N diffusion along the Σ11 (113)[11̄0] symmetric tilt grain boundary in fcc Cu by r2SCAN (remark: this method missed its lab check) => segregation energy, E_seg, with respect to the most stable bulk site in Cu (negative for attraction) -0.60 eV